Computed values

Task: estimate the HSE12s result for Zn substituting for Ga in a sheet of RhGaSe3 (1 in 4) (remark: doubtful: the run may have ended in a false, metastable or unconverged electronic or spin state).
Answer: calculated widest band gap in the vicinity of the Fermi level 1.537 eV, total spin magnetic moment of the cell 0.000 μB and largest local spin magnetic moment μ_spin 0.000 μB

Task: estimate the AM05 result for MgSbTe2Br in C2/m.
Answer: formation enthalpy -0.65 eV/atom